AuNiTe2 (#166) / HSE06 / calculated band gap 0.00 eV
LuAuGe (P63mc), -1% uniaxial strain along [1-100] / HSE06 / calculated band gap 0.00 eV
Ag2SnGeAs2 (P1), on the lattice of Au2SnGeAs2 / TASK / calculated band gap 0.00 eV
Rb2TiCl6 (#164), using the Cs2TiCl6 cell parameters / RS-DDH / calculated band gap 4.94 eV
ordered In0.75Al0.25As (#25) / PBEsol (remark: doubtful: the gap is so narrow that the bands may be crossed or inverted) / calculated band gap 0.11 eV
ordered In0.5Al0.5BP2 (#25), pressure: 7.5 GPa / AK13 / calculated band gap 1.02 eV
ordered K0.5Rb0.5LiS (#99) / DD-RSH-CAM / calculated band gap 4.90 eV
ScCo2B2 (#70) / HSE12s / calculated band gap 0.00 eV
Ti3Ni3In2Ga (#38) / LDA / calculated band gap 0.00 eV
C54-TiSi2, (100) plane strained biaxially by -1.6% / optB88-vdW / calculated band gap 0.00 eV [measured: unstrained TiSi2 (face-centred orthorhombic, Fddd): band gap 0 eV (a metal, no gap)]
Sr2Pt2Sn (#71) / rev-vdW-DF2 / calculated band gap 0.00 eV
VNbC2 (I41/amd) / r2SCAN+rVV10 / calculated band gap 0.00 eV
ordered Ag2SnSe1.5S0.5Te (#1) / PBEsol / calculated band gap 0.00 eV
CaAuGaAl2 (#107) / LDA / calculated band gap 0.00 eV
Sr2NiP (#38) / PBEsol+DMFT / calculated band gap 0.00 eV
Mg2VI6 (#162) / HSE06+D3 / calculated band gap 3.89 eV